First-principles data

Q: What does PBEsol give for Mn₃Pt (311) (Pm3̄m, no. 221) (4.3-Å-thick slab) (remark: doubtful)?
A: The work function Φ is 4.42 eV.

Q: What does LDA give for Ni₂SnSb (112̄0) (P6̄m2, no. 187) (7.8-Å-thick slab)?
A: The work function Φ is 4.91 eV.